Simulation summary

With r2SCAN+rVV10, we obtain for adsorbed Cl2 on CH3-terminated amorphous SiO2, with 4.1 CH3 per nm² bonded to surface Si (intact molecule, surface coverage 0.69 nm^-2) (remark: one small patch, and a learned potential made the glass; at best metastable, as a reacted form is lower in r2SCAN+rVV10) a minimum nonbonded Cl(ads)···O(surf) distance of 2.76 Å and a largest Δr(Cl–Cl) upon adsorption of 0.015 Å.

With r2SCAN+rVV10, we obtain for the SiCl4/α-MoO3(010) adsorption system, bare surface (intact molecule, surface coverage 0.77 nm^-2) a minimum nonbonded Cl(ads)···O(surf) distance of 3.25 Å and a largest change in Si–Cl bond distance upon adsorption of 0.005 Å.